Calculated properties

CoI2 adsorbed on Co/Si-terminated CoSi(100) was studied in detailed balance with unit sticking on optB88-vdW//rev-vdW-DF2 (remark: the same calculation in rev-vdW-DF2 missed its lab check on binding energies), where its log10 of the desorption rate constant in s⁻¹ (200 °C) equals -27.5, its log10 of the desorption rate constant in s⁻¹ (300 °C) equals -19.6 and its log10 of the desorption rate constant in s⁻¹ (400 °C) equals -14.0.
adsorbed AlCl2I on Al/Rh-terminated RhAl(110) was studied in detailed balance with unit sticking on optB88-vdW//rev-vdW-DF2 (remark: the same calculation in rev-vdW-DF2 missed its lab check on binding energies; a pose with a barely broken bond is lower; some starts fell apart, so it may be short-lived), where its log10 of the desorption rate constant in s⁻¹ (200 °C) equals -7.6, its log10 of the desorption rate constant in s⁻¹ (300 °C) equals -3.4 and its log10 of the desorption rate constant in s⁻¹ (400 °C) equals -0.5.
HN(CH3)2 adsorbate on TaSi2(10-12), Si-terminated was studied in detailed balance with unit sticking on r²SCAN+rVV10//rev-vdW-DF2 (remark: the same calculation in rev-vdW-DF2 missed its lab check on binding energies), where its log10 of the desorption rate constant in s⁻¹ (200 °C) equals 4.0, its log10 of the desorption rate constant in s⁻¹ (300 °C) equals 6.1 and its log10 of the desorption rate constant in s⁻¹ (400 °C) equals 7.6.
Within detailed balance with unit sticking on RPBE//rev-vdW-DF2, TiCl3 adsorbed on the silicon-terminated (021) face of the C49 polymorph of TiSi2 (a axis shortest, b axis longest) (remark: the same calculation in rev-vdW-DF2 missed its lab check on binding energies; the surface itself rearranges) is found to have a log10 of the desorption rate constant in s⁻¹ (200 °C) of 9.5, a log10 of the desorption rate constant in s⁻¹ (300 °C) of 11.0 and a log10 of the desorption rate constant in s⁻¹ (400 °C) of 12.0.
Within detailed balance with unit sticking on r²SCAN+rVV10//rev-vdW-DF2, CF3CHO on Ir(111) (remark: the same calculation in rev-vdW-DF2 missed its lab check on binding energies) is found to have a log10 of the desorption rate constant in s⁻¹ (200 °C) of 3.2, a log10 of the desorption rate constant in s⁻¹ (300 °C) of 5.8 and a log10 of the desorption rate constant in s⁻¹ (400 °C) of 7.6.
Si2Cl6 on Si-terminated TiSi(210) (b < c < a setting) was studied in detailed balance with unit sticking on r²SCAN+rVV10//rev-vdW-DF2 (remark: the same calculation in rev-vdW-DF2 missed its lab check on binding energies), where its log10 of the desorption rate constant in s⁻¹ (200 °C) equals 7.5, its log10 of the desorption rate constant in s⁻¹ (300 °C) equals 9.1 and its log10 of the desorption rate constant in s⁻¹ (400 °C) equals 10.2.
AlF3 adsorbed on Mo(111) was studied in detailed balance with unit sticking on RPBE//rev-vdW-DF2 (remark: the same calculation in rev-vdW-DF2 missed its lab check on binding energies), where its log10 of the desorption rate constant in s⁻¹ (200 °C) equals -9.1, its log10 of the desorption rate constant in s⁻¹ (300 °C) equals -4.6 and its log10 of the desorption rate constant in s⁻¹ (400 °C) equals -1.4.
CH3NCH2 adsorbate on IrSi(011) with Si termination, indexed with axes b < a < c was studied in detailed balance with unit sticking on r²SCAN+rVV10//rev-vdW-DF2 (remark: the same calculation in rev-vdW-DF2 missed its lab check on binding energies), where its log10 of the desorption rate constant in s⁻¹ (200 °C) equals -3.1, its log10 of the desorption rate constant in s⁻¹ (300 °C) equals 0.5 and its log10 of the desorption rate constant in s⁻¹ (400 °C) equals 2.9.
adsorbed PF3 on Al/Co-terminated CoAl(110) was studied in detailed balance with unit sticking on rev-vdW-DF2 (remark: this method missed its lab check on binding energies), where its log10 of the desorption rate constant in s⁻¹ (200 °C) equals -3.1, its log10 of the desorption rate constant in s⁻¹ (300 °C) equals 0.3 and its log10 of the desorption rate constant in s⁻¹ (400 °C) equals 2.7.
Within detailed balance with unit sticking on r²SCAN+rVV10//rev-vdW-DF2, AlCp adsorbed on Al-terminated γ-TiAl(110) (remark: the same calculation in rev-vdW-DF2 missed its lab check on binding energies; the slab's lower magnetic state isn't used) is found to have a log10 of the desorption rate constant in s⁻¹ (200 °C) of -9.1, a log10 of the desorption rate constant in s⁻¹ (300 °C) of -4.8 and a log10 of the desorption rate constant in s⁻¹ (400 °C) of -1.8.
Within detailed balance with unit sticking on rev-vdW-DF2, the Mo2N(001) slab (β phase, Mo/N termination) with CH3NH2 adsorbed (remark: this method missed its lab check on binding energies) is found to have a log10 of the desorption rate constant in s⁻¹ (200 °C) of 2.0, a log10 of the desorption rate constant in s⁻¹ (300 °C) of 4.5 and a log10 of the desorption rate constant in s⁻¹ (400 °C) of 6.3.
cyclo-CH(CH3)CH2CH2CH2CH2 adsorbed on Pt(111) was studied in detailed balance with unit sticking on rev-vdW-DF2 (remark: this method missed its lab check on binding energies), where its log10 of the desorption rate constant in s⁻¹ (200 °C) equals 8.3, its log10 of the desorption rate constant in s⁻¹ (300 °C) equals 9.7 and its log10 of the desorption rate constant in s⁻¹ (400 °C) equals 10.7.
Within detailed balance with unit sticking on r²SCAN+rVV10//rev-vdW-DF2, adsorbed MoOBr3 on Si-terminated tetragonal MoSi2(112) (remark: the same calculation in rev-vdW-DF2 missed its lab check on binding energies; some starts fell apart, so it may be short-lived) is found to have a log10 of the desorption rate constant in s⁻¹ (200 °C) of -22.7, a log10 of the desorption rate constant in s⁻¹ (300 °C) of -15.5 and a log10 of the desorption rate constant in s⁻¹ (400 °C) of -10.4.
Within detailed balance with unit sticking on r²SCAN+rVV10//rev-vdW-DF2, CpH(ads) on Rh(111) (remark: the same calculation in rev-vdW-DF2 missed its lab check on binding energies; the slab's lower magnetic state isn't used) is found to have a log10 of the desorption rate constant in s⁻¹ (200 °C) of -9.9, a log10 of the desorption rate constant in s⁻¹ (300 °C) of -5.1 and a log10 of the desorption rate constant in s⁻¹ (400 °C) of -1.7.
CH3CH(CH3)CH3 adsorbed on Hf/N-terminated HfN(100) was studied in detailed balance with unit sticking on r²SCAN+rVV10//rev-vdW-DF2 (remark: the same calculation in rev-vdW-DF2 missed its lab check on binding energies; the program warned about an electronic state), where its log10 of the desorption rate constant in s⁻¹ (200 °C) equals 9.9, its log10 of the desorption rate constant in s⁻¹ (300 °C) equals 10.8 and its log10 of the desorption rate constant in s⁻¹ (400 °C) equals 11.5.
CH3CH(CH3)CH(CH3)CH3 on Ru(10-11) was studied in detailed balance with unit sticking on r²SCAN+rVV10//rev-vdW-DF2 (remark: the same calculation in rev-vdW-DF2 missed its lab check on binding energies), where its log10 of the desorption rate constant in s⁻¹ (200 °C) equals 5.9, its log10 of the desorption rate constant in s⁻¹ (300 °C) equals 7.6 and its log10 of the desorption rate constant in s⁻¹ (400 °C) equals 8.8.